Simulation summary

HISS predicts that an N vacancy with added F near the interface of Al2O3 on Al0.25Ga0.75N(0001) (4.0 Å into the Al0.25Ga0.75N from interface 1, the Ga face, (0001), of Al0.25Ga0.75N against Al2O3) (remark: one site in one model; the same calculation in HSE06 missed its lab check) has a (+2/0) charge transition level above the VBM of Al0.25Ga0.75N of 2.98 eV.
r²SCAN predicts that O_i near the SiO2/Al0.25Ga0.75N interfaces (polar faces of Al0.25Ga0.75N) (0.4 Å into the amorphous SiO2 from interface 2, the N face, (000-1), of Al0.25Ga0.75N against SiO2, bonded to 1 N + 1 Si at charge +1, bonded to 1 Al + 1 Ga + 1 Si at charge -2) (remark: one site in one model; a metastable level in HSE06; the same calculation in HSE06 missed its lab check) has a (0/-1) charge transition level above the VBM of Al0.25Ga0.75N of 2.75 eV.
TASK gives an N vacancy decorated with 2 H atoms in the interfacial region of Si3N4 on the polar faces of Al0.25Ga0.75N (in Al0.25Ga0.75N, 1.4 Å from the metal-polar Al0.25Ga0.75N(0001)/Si3N4 interface (no. 1)) (remark: one site in one model; its depth differs with its charge; the same calculation in HSE06 missed its lab check) a (+1/-1) charge transition level above the VBM of Al0.25Ga0.75N of 3.07 eV.